First-principles data

At the DFT-r2SCAN level, Sr4In2PN [Amm2] shows a formation energy of -0.70 eV atom⁻¹. At the DFT-r2SCAN level, rhombohedral Ba2BiTaO6 (-0.8% biaxial strain in the (0001) plane) shows a mean atomic volume of 15.7 Å³ per atom. At the DFT-r2SCAN level, Ga2Al3BN6 [Cm, No. 8] shows a hole conductivity effective mass (directional harmonic mean) of 0.704 m_0. At the DFT-PBE level, cubic perovskite SrZrO3 shows a Hill-averaged shear modulus G_H of 91.05 GPa, a VRH Young's modulus of 227.8 GPa, a C11 of 311.4 GPa, a C12 of 72.71 GPa and a C44 of 75.90 GPa. In the lab, SrZrO3 (perovskite, Pnma) shows a Young's modulus of 170 GPa. According to PET-MAD-S 1.6 (machine-learned potential), β-MoGe2 [I4/mmm, No. 139] has a wavenumber of the lowest-lying optical phonon at the Brillouin zone centre (negative if imaginary) of 182.1 cm-1. At the SevenNet-l3i5 (machine-learned potential) level, Cd3CTe [Pmmm, No. 47] shows a mean atomic volume of 24.0 Å³ per atom. According to DFT-HSE06, Sn8S2Se3Te3 [Pmm2] (-2% biaxial strain in the (010) plane) has a theoretical energy band gap of 0.00 eV. At the DFT (LDA) level, TiTaWCo9 [P3m1] shows a density of electronic states g(E) within roughly 0.4 eV on either side of the Fermi level of 1.104 states/eV per atom.